Calculated properties

- H_i in amorphous Ga2O3, 180-atom supercell, sample 4: HSE06 (relaxed in HSE06) + transition-state theory with r2SCAN prefactors (remark: a learned potential made the glass; the activation energy is too high, to judge by measurements) trap-limited defect diffusivity at 100 °C as log10(D in cm²/s), E_F at the CBM, trapping in charge state -1 -20.5, trap-limited defect diffusivity at 200 °C as log10(D in cm²/s), E_F at the CBM, trapping in charge state -1 -16.4, trap-limited defect diffusivity at 300 °C as log10(D in cm²/s), E_F at the CBM, trapping in charge state -1 -13.7
- H interstitial in an amorphous In-W mixed oxide (In:W = 14:1 by moles of metal), 156-atom supercell, sample 6: HISS + transition-state theory with r2SCAN prefactors (remark: a learned potential made the glass; the activation energy is too high, to judge by measurements on In-Ga-Zn oxides) defect diffusivity at 100 °C in charge state +1, as log10(D in cm²/s) -22.2, defect diffusivity at 200 °C in charge state +1, as log10(D in cm²/s) -17.8, defect diffusivity at 300 °C in charge state +1, as log10(D in cm²/s) -14.9, defect diffusivity at 400 °C in charge state +1, as log10(D in cm²/s) -12.8
- O vacancy in amorphous Ga–Zn–O with a cation ratio Ga:Zn of 5:1, 174-atom supercell, sample 5: DD-PBE0 + transition-state theory with r2SCAN prefactors (remark: a learned potential made the glass; not checked against measurements; corrected for the glass's own relaxation) trap-limited defect diffusivity at 100 °C as log10(D in cm²/s), E_F at the CBM, trapping in charge state 0 -44.8, trap-limited defect diffusivity at 200 °C as log10(D in cm²/s), E_F at the CBM, trapping in charge state 0 -35.5, trap-limited defect diffusivity at 300 °C as log10(D in cm²/s), E_F at the CBM, trapping in charge state 0 -29.4, trap-limited defect diffusivity at 400 °C as log10(D in cm²/s), E_F at the CBM, trapping in charge state 0 -25.1
- H interstitial in an amorphous In-Zn mixed oxide (In:Zn = 1:2 by moles of metal), 156-atom supercell, sample 3: HSE06 + transition-state theory with r2SCAN prefactors (remark: a learned potential made the glass; the activation energy is too high, to judge by measurements) defect diffusivity at 100 °C in charge state +1, as log10(D in cm²/s) -16.7, defect diffusivity at 200 °C in charge state +1, as log10(D in cm²/s) -13.5, defect diffusivity at 300 °C in charge state +1, as log10(D in cm²/s) -11.4, defect diffusivity at 400 °C in charge state +1, as log10(D in cm²/s) -9.9
- interstitial H in amorphous In-Ga-Mg oxide (In:Ga:Mg = 1:1:1), 154-atom sample no. 1: HISS + transition-state theory with r2SCAN prefactors (remark: a learned potential made the glass; the activation energy is too high, to judge by measurements on In-Ga-Zn oxides; corrected for the glass's own relaxation) trap-limited defect diffusivity at 100 °C as log10(D in cm²/s), E_F at the CBM, trapping in charge state -1 -24.7, trap-limited defect diffusivity at 200 °C as log10(D in cm²/s), E_F at the CBM, trapping in charge state -1 -19.2, trap-limited defect diffusivity at 300 °C as log10(D in cm²/s), E_F at the CBM, trapping in charge state -1 -15.6, trap-limited defect diffusivity at 400 °C as log10(D in cm²/s), E_F at the CBM, trapping in charge state -1 -13.1
- H interstitial in an amorphous In-Ti mixed oxide (In:Ti = 5:1 by moles of metal), 155-atom supercell, sample 5: DD-PBE0 + transition-state theory with r2SCAN prefactors (remark: a learned potential made the glass; the activation energy is too high, to judge by measurements on In-Ga-Zn oxides) defect diffusivity at 100 °C in charge state +1, as log10(D in cm²/s) -18.1, defect diffusivity at 200 °C in charge state +1, as log10(D in cm²/s) -14.5, defect diffusivity at 300 °C in charge state +1, as log10(D in cm²/s) -12.1, defect diffusivity at 400 °C in charge state +1, as log10(D in cm²/s) -10.4